{"formula": "In2Ti6N", "case": "thin film exposing the (111) face, about 10 Å thick (on the ordered crystal's own axes), with Al for the outermost In", "xc": "PBEsol", "N(E) within ~0.2 eV of E_F [states/eV per atom]": 1.200, "DOS spin polarization near E_F [%]": 13.07, "maximum atom-resolved spin moment [μ_B]": 0.468}
{"formula": "AuSrAs", "sg": "I41md", "xc": "HLE17", "N(E) within ~0.2 eV of E_F [states/eV per atom]": 0.059}
{"formula": "MgSc2Au2", "sg": "P4/mbm", "case": "(100) surface, 7.6 Å film", "xc": "r2SCAN", "N(E) within ~0.2 eV of E_F [states/eV per atom]": 0.768}
{"formula": "AlAu3Pd", "sg": "C2/m", "case": "(001) face, 18.4 Å film", "xc": "PBEsol", "N(E) within ~0.2 eV of E_F [states/eV per atom]": 0.343}